First-principles data

DFT-PBEsol run on orthorhombic WPN₃ (Amm2), (010)-plane biaxial strain: +1% (remark: doubtful) finished: density of states within about 0.2 eV of the Fermi level = 0.121 states/eV per atom
r2SCAN+D3(BJ) run on trigonal NbPtSSe₃ (P3m1), using the VPtSSe₃ cell parameters finished: density of states within about 0.2 eV of the Fermi level = 0.474 states/eV per atom
DFT-PBEsol run on tetragonal V₃PdCu₃Zn (P4mm) finished: density of states within about 0.2 eV of the Fermi level = 0.661 states/eV per atom
DFT (LDA) run on RuRh (Pm-3m) finished: density of states within about 0.2 eV of the Fermi level = 2.193 states/eV per atom, mean Fermi velocity = 2.806 10⁵ m/s, largest spin moment on one atom = 0.000 μB